Simulation summary

Sc2AlIn3N6(010) surface in C2/m, 4.8 Å thick layer by PET-MAD-S 1.6 (machine-learned potential) => specific surface energy 2.25 J/m²
Hf2VC3 in C2/m by PET-OMat-S (machine-learned potential) (remark: without LO-TO splitting) => highest phonon wavenumber at q = 0 (without LO–TO splitting) 741 cm-1
NiCu2(001) surface in I4/mmm, 10.6 Å thick layer by PBEsol (remark: doubtful) => mean density of states in a window of roughly ±0.2 eV centred on EF 0.706 states/eV per atom
ilmenite CdSnO3(11-20) surface in R-3, 8.2 Å thick layer by r2SCAN => electron affinity (EA) 5.36 eV